DFT results

HISS run on Sn on Ga's site with added H near the interface of amorphous SiO2 on amorphous InGaZnO4, 6.3 Å into the amorphous InGaZnO4 from interface 1 (remark: one site in one model; an unsure charge correction; not checked against measurements) finished: binding energy E_b referenced to an isolated H atom, positive for a bound state, for the Fermi level at the valence band maximum of amorphous InGaZnO₄ = 5.91 eV, binding energy E_b referenced to an isolated H atom, positive for a bound state, for the Fermi level at the middle of the amorphous InGaZnO₄ band gap = 4.14 eV, energy gain on capture of a free H atom (positive if bound), Fermi level at the a-InGaZnO₄ conduction band minimum = 2.36 eV